## single-silanol-terminated (101) surface of α-cristobalite SiO2 with a hydroxyl density of 4.9 nm⁻², etch step (*O)TiF3 + HF(g) + H2O(g) → *OH + H2O(g) + TiF4(g) (HF breaking the last Ti-O back bond, with H2O as the proton's relay; once the site has reacted with 2 HF; Ti in place of the reacting Si atom; the site also has a dative bond to *OH), 1.63 nm² surface cell
RPBE//r2SCAN+rVV10 results
remark: not checked against measurements
co-adsorption energy of both molecules before reaction (negative if bound): -0.65 eV
reaction energy (from the separated reactants to the separated products): -0.54 eV
reaction energy (from the separated reactants to the separated products, at the best site found): -0.59 eV
reaction energy (from the separated reactants to the adsorbed products, before desorption): -1.21 eV
desorption energy of both gaseous products: 0.67 eV